Calculated properties

Task: estimate the PET-OMat-S (machine-learned potential) result for Ca4Ag3PdZn2 in C2, #5.
Answer: polycrystalline shear modulus in the Voigt-Reuss-Hill approximation 17.34 GPa, aggregate Young's modulus Y (VRH) 46.15 GPa, highest phonon frequency at q = 0 for the cell used in the calculation 183.7 cm^-1, energy relative to the composition-weighted average of Ca2Pd2Zn and Ca2Ag2Zn in their Immm forms 0.515 meV per atom, Poisson's ratio (Hill) 0.331 and speed of sound (longitudinal, polycrystalline) 3.684 km s⁻¹

Task: estimate the PBEsol result for KCo2Se2 in I4/mmm, #139.
Answer: vt (polycrystal) 2.277 km s⁻¹ and Debye temperature (elastic) 283.1 K

Task: estimate the HSE06 result for CrRhNi6 in P-6m2.
Answer: density of electronic states g(E) within roughly 0.4 eV on either side of the Fermi level 0.334 states/eV per atom, spin polarisation near the Fermi level -11.33 % and maximum local spin moment 3.640 μB

Task: estimate the LDA result for the (110) surface of TiCrIrZn in F-43m (10.7 Å film).
Answer: density of electronic states g(E) within roughly 0.2 eV on either side of the Fermi level 0.717 states/eV per atom, spin polarisation near the Fermi level -19.45 % and maximum local spin moment 2.963 μB

Task: estimate the r2SCAN+rVV10 result for a neutral Rh-site vacancy in CrIr2Rh in P4/mmm, #123 (32-site supercell).
Answer: density of electronic states g(E) within roughly 0.4 eV on either side of the Fermi level 0.866 states/eV per atom, spin polarisation near the Fermi level 25.84 % and maximum local spin moment 2.540 μB

Q: What does PBEsol give for a Pb dopant on a Si site (site 2 of 2) in SnSiGe2 in P-4m2, #115 (1-in-6 replacement)?
A: The substitution energy is 0.53 eV.

Q: What does HSE06 give for K3BP2 in C2/c, #15?
A: The calculated smallest direct gap is 2.635 eV.

Q: What does rMS-RPBEl give for a neutral Li interstitial in Sc2InGaN4 in Pmmm (32-atom cell)?
A: The calculated maximum gap around the Fermi energy is 0.464 eV and the calculated electronic gap between occupied and empty levels is 0.000 eV.